First-principles data

Q: What does r2SCAN give for interstitial H paired with Si substituting for Mo in molybdenum (Mo) in Im-3m (108-site supercell, 3.62 Å apart, sharing 1 host neighbour, H beside 4 Mo)?
A: The nearest H–Mo separation is 1.83 Å.